We ran r²SCAN on a (11-20)-oriented surface of ordered Hg0.5Zn0.5Se0.5Te0.5 (P3m1) (10.8 Å slab) and found that its surface energy is 0.21 J/m2.

We ran r2SCAN+D3(BJ) on a nanosheet of ordered GaSe0.5S0.5 (P3m1) (3 monolayers) and found that its mean electron mass is 0.44 m_e.

We ran GGA-PBE on the (010) surface of TaW (Cmmm) (4.6 Å film) and found that its work function is 4.71 eV.

We ran GGA-PBE on a (10-10)-oriented surface of Al6 As5 Sb1 (P31m) (18.3 Å slab) and found that its electron affinity is 3.65 eV.

We ran PBEsol+SOC on Sc substituting for Zr in ZrMo2 (I41/amd) (under -0.8% of biaxial strain in the (001) plane, 12.5% Sc) and found that its density of states within about 0.4 eV of the Fermi level is 0.661 states/eV per atom.

We ran AM05 on a (010)-oriented surface of ordered Mg0.25Cd0.5Hg0.25Se (Cm) (4.3 Å slab) and found that its surface energy is 0.26 J/m2.

We ran r²SCAN on In at the Ga position (In_Ga) in zinc-blende GaSb (site fraction 1/16) and found that its substitution energy is 0.10 eV.

When the (001) surface of Ir (Fm-3m) is measured, the work function is 5.67 eV (fcc, single crystal, (001) face). When a (001)-oriented surface of face-centered cubic Ir (9.7 Å slab) is calculated with AM05, the work function is 5.56 eV.

When a neutral Zn-site vacancy (V_Zn) in Zn2SiO4 phase II (28-atom cell, μi = μi(pure element)) is calculated with GGA-PBEsol, the defect formation energy is 6.45 eV.

When O substituting for F in matlockite-type BaFCl (P4/nmm) (12.5% O) is calculated with r²SCAN, the computed widest gap near the Fermi level is 3.942 eV and the computed gap between filled and empty levels is 1.618 eV.

Experimentally, B1 N1 (P-6m2) has a = 2.504, c = 6.674 Å (α-B1 N1, graphite type). Experimentally, B1 N1 (phase not stated) has a density of 2.27 g/cm³ (theoretical full density, non-cubic form). We ran rVV10 on B1 N1 (P-6m2) and found that its lattice constant a is 2.516 Å, its lattice constant c is 6.629 Å, its density is 2.267 g/cm³, its mean distance to the nearest neighbour is 1.453 Å and its mean distance from B to its 3 nearest neighbours is 1.453 Å.

We ran PBE+D3(BJ) on Hg1 Pb1 Te2 (R3m) and found that its volume is 37.5 Å³/atom.